Calculations on GdFeCoSi2 [I-4m2] with DFT (r2SCAN) yield an absorption of a small sphere in water (400 to 700 nm) of 16 μm²/μm³ and an absorption of a small sphere in water (700 to 1350 nm) of 7.2 μm²/μm³.